## Ag2GaBS4 (I-4)
DFT-PBEsol results
elastic stiffness constant C13: 73.06 GPa
elastic stiffness constant C33: 101.3 GPa
elastic stiffness constant C44: 21.76 GPa
ν_VRH: 0.376
polycrystalline longitudinal sound velocity: 4.919 km s⁻¹
v_t (polycrystal): 2.193 km s⁻¹

## IrRh2Pt (R-3m)
DFT-PBEsol results
elastic stiffness constant C13: 176.1 GPa
elastic stiffness constant C33: 566.9 GPa
elastic stiffness constant C44: 137.6 GPa
ν_VRH: 0.278
polycrystalline longitudinal sound velocity: 5.507 km s⁻¹
v_t (polycrystal): 3.053 km s⁻¹

## V2CoNi2Si4 (P3m1)
DFT-PBEsol results
elastic stiffness constant C13: 133.5 GPa
elastic stiffness constant C33: 267.1 GPa
elastic stiffness constant C44: 88.61 GPa
largest single-site spin moment (m_max): 0.529 Bohr magnetons
ν_VRH: 0.333
polycrystalline longitudinal sound velocity: 7.007 km s⁻¹

## Ag2CuAl (P4mm)
DFT-PBEsol results
elastic stiffness constant C13: 117.7 GPa
elastic stiffness constant C33: 133.4 GPa
elastic stiffness constant C44: 74.11 GPa
ν_VRH: 0.364
polycrystalline longitudinal sound velocity: 4.510 km s⁻¹
v_t (polycrystal): 2.082 km s⁻¹